Calculated properties

1. ordered Zr0.5Ti0.5V2Mo3 in C2/m: PET-OMat-S (machine-learned potential) softest optical mode frequency at q = 0 (negative if unstable) 128.8 cm⁻¹
2. P1 Sb1 Zn1 in P3m1: LDA computed bandgap 0.00 eV
3. Al1 Cu1 Ru1 in I4mm: PET-OMat-S (machine-learned potential) polycrystalline shear modulus in the Voigt-Reuss-Hill approximation 51.46 GPa, VRH-averaged elastic modulus E 139.7 GPa, ν (Hill average) 0.357, vL (polycrystal) 5.369 km s⁻¹, vt (polycrystal) 2.533 km s⁻¹, Debye characteristic temperature from elastic data 358.9 K
4. La2 Mg1 O6 Si1 in I4/m: HSE06 computed bandgap 4.94 eV